Calculations on AlB3AsSb3 (Pmm2) with HISS+SOC yield a calculated smallest direct gap of 1.265 eV. With HSE06, we obtain for Pb2MgS3 (P-3m1) a calculated smallest direct gap of 1.382 eV. With DD-r²SCANH, we obtain for Cs2LiSbCl6 (Fm-3m) a calculated smallest direct gap of 5.319 eV. With AM05, we obtain for BaCu2S2 (I41/amd) (-1% biaxial strain parallel to (001)) a calculated smallest direct gap of 1.517 eV. Experimentally, unstrained BaCu2S2 (α, Pnma) has a band gap of 2.3 eV. Calculations on SrGaAlTe4 (P4/nbm) (fixed BaGaAlTe4 cell) with HSE06 yield a calculated smallest direct gap of 1.724 eV. With HSE06, we obtain for LaLuV2O8 (I-4m2) (+1% biaxial strain in (001), no Poisson relaxation) a calculated smallest direct gap of 4.636 eV, an energy relative to the unstrained cell of 2.166 meV/atom and a mean in-plane stress, positive in tension of 2.407 GPa. With r²SCANh, we obtain for Na3BiS4 (I-43m) (fixed Na3SbS4 cell) a calculated smallest direct gap of 1.790 eV. With PBEsol, we obtain for GeS2 (Fdd2) (+3% shear deformation between [001] and [010]) a calculated smallest direct gap of 2.427 eV.